With r2SCAN+rVV10, we obtain for ZrNiSi2 (space group Pmn21) a near-Fermi-level density of states (DOS, window half-width ≈ 0.2 eV) of 0.256 states/eV per atom. With DFT (LDA), we obtain for hexagonal NaBa3N (space group No. 194) a near-Fermi-level density of states (DOS, window half-width ≈ 0.2 eV) of 0.813 states/eV per atom. Calculations on Zr2GeO6 (space group I4/mmm) with WC yield a near-Fermi-level density of states (DOS, window half-width ≈ 0.2 eV) of 0.057 states/eV per atom. Calculations on orthorhombic ZrTa3Si4 (space group No. 47) with DFT-PBE yield a near-Fermi-level density of states (DOS, window half-width ≈ 0.2 eV) of 0.378 states/eV per atom. With DFT-PBEsol, we obtain for tetragonal LaYCu2Sb4 (space group No. 99) (+2.4% (110) biaxial strain, out-of-plane dimension fixed) a near-Fermi-level density of states (DOS, window half-width ≈ 0.2 eV) of 0.318 states/eV per atom and a mean in-plane stress σ∥ (positive = tensile) of 3.843 GPa. With DFT-PBE, we obtain for hexagonal MnNiGe (space group P63/mmc) a near-Fermi-level density of states (DOS, window half-width ≈ 0.2 eV) of 0.711 states/eV per atom, a degree of spin polarisation around EF of -18.71 % and a highest spin moment of any atom of 2.897 μB. With optB86b-vdW, we obtain for Rb2Sn2H5Br (space group P4/mmm) (at 3 GPa) (remark: doubtful) a near-Fermi-level density of states (DOS, window half-width ≈ 0.2 eV) of 0.063 states/eV per atom. With DFT-PBE, we obtain for TiNiSi4 (space group R-3m) a near-Fermi-level density of states (DOS, window half-width ≈ 0.2 eV) of 0.361 states/eV per atom. With DFT-PBE, we obtain for hexagonal HgBiO2 (space group No. 194) (at p = 3 GPa) a near-Fermi-level density of states (DOS, window half-width ≈ 0.2 eV) of 0.559 states/eV per atom. Calculations on nickel with DFT-PBE yield a near-Fermi-level density of states (DOS, window half-width ≈ 0.2 eV) of 1.671 states/eV per atom, a mean Fermi velocity ⟨vF⟩ of 2.877 10⁵ m/s, a degree of spin polarisation around EF of -79.71 % and a highest spin moment of any atom of 0.671 μB. In the lab, it shows an ordered moment of 0.6 μB (fcc, for Ni, 0 K, neutron diffraction). With DFT (LDA), we obtain for hexagonal InBP2 (space group No. 187) (in the GaBP2 lattice) a near-Fermi-level density of states (DOS, window half-width ≈ 0.2 eV) of 0.095 states/eV per atom. With DFT (LDA), we obtain for tetragonal Ti2PtCu (space group No. 99) a near-Fermi-level density of states (DOS, window half-width ≈ 0.2 eV) of 0.626 states/eV per atom and a mean Fermi velocity ⟨vF⟩ of 3.511 10⁵ m/s. With revPBE, we obtain for tetragonal NiCuAl2 (space group No. 123) a near-Fermi-level density of states (DOS, window half-width ≈ 0.2 eV) of 0.223 states/eV per atom and a mean Fermi velocity ⟨vF⟩ of 9.252 10⁵ m/s. Calculations on Ba2FeNbO6 (space group P4/mmm) (-1.6% biaxial strain in the (110) plane) with LAK yield a near-Fermi-level density of states (DOS, window half-width ≈ 0.2 eV) of 0.089 states/eV per atom, a degree of spin polarisation around EF of -26.70 % and a highest spin moment of any atom of 4.087 μB. With LDA (VWN), we obtain for copper a near-Fermi-level density of states (DOS, window half-width ≈ 0.2 eV) of 0.296 states/eV per atom and a mean Fermi velocity ⟨vF⟩ of 11.00 10⁵ m/s. With DFT-PBEsol, we obtain for orthorhombic Ir3Ni5 (space group No. 35) a near-Fermi-level density of states (DOS, window half-width ≈ 0.2 eV) of 1.607 states/eV per atom. With r2SCAN+rVV10, we obtain for rhombohedral GST124 (space group No. 166) ([1-100] axis strained uniaxially by +1%) (remark: doubtful) a near-Fermi-level density of states (DOS, window half-width ≈ 0.2 eV) of 0.313 states/eV per atom. Calculations on orthorhombic ordered Zr0.5Ti0.5Si (space group No. 31) ((010) plane strained biaxially by +1%) with DFT-PBE yield a near-Fermi-level density of states (DOS, window half-width ≈ 0.2 eV) of 0.308 states/eV per atom, an elastic strain energy of 2.657 meV atom⁻¹ and a mean in-plane stress σ∥ (positive = tensile) of 2.615 GPa. With DFT-PBEsol, we obtain for BiRuO3 (space group R3c) (+1% biaxial strain in the (11-20) plane) a near-Fermi-level density of states (DOS, window half-width ≈ 0.2 eV) of 0.644 states/eV per atom, an elastic strain energy of 1.281 meV atom⁻¹ and a mean in-plane stress σ∥ (positive = tensile) of 1.825 GPa. Calculations on monoclinic CaAgZn (space group No. 12) ((001) plane strained biaxially by -1.5%) with WC yield a near-Fermi-level density of states (DOS, window half-width ≈ 0.2 eV) of 0.549 states/eV per atom, an elastic strain energy of 3.450 meV atom⁻¹ and a mean in-plane stress σ∥ (positive = tensile) of -1.699 GPa. Calculations on tetragonal Sr2RuSnO6 (space group No. 123) (at p = 8 GPa) with DFT-PBE (remark: not the ground state; doubtful) yield a near-Fermi-level density of states (DOS, window half-width ≈ 0.2 eV) of 0.316 states/eV per atom, a degree of spin polarisation around EF of -4.32 % and a highest spin moment of any atom of 1.180 μB. Calculations on CsCl-type ScAg with DFT (LDA) yield a near-Fermi-level density of states (DOS, window half-width ≈ 0.2 eV) of 0.866 states/eV per atom, a mean Fermi velocity ⟨vF⟩ of 4.332 10⁵ m/s, a GH of 31.43 GPa, a Young's modulus E in the Hill approximation of 85.51 GPa, an elastic constant C11 of 122.6 GPa and an elastic constant C12 of 91.73 GPa. Calculations on CoCu3 (space group Pmmm) with DFT-PBE yield a near-Fermi-level density of states (DOS, window half-width ≈ 0.2 eV) of 0.831 states/eV per atom, a mean Fermi velocity ⟨vF⟩ of 3.087 10⁵ m/s, a degree of spin polarisation around EF of -62.33 % and a highest spin moment of any atom of 1.461 μB. With DFT-r2SCAN, we obtain for tetragonal LuVHg (space group No. 107) (remark: not the ground state) a near-Fermi-level density of states (DOS, window half-width ≈ 0.2 eV) of 0.383 states/eV per atom, a mean Fermi velocity ⟨vF⟩ of 3.185 10⁵ m/s, a degree of spin polarisation around EF of -41.30 % and a highest spin moment of any atom of 2.806 μB.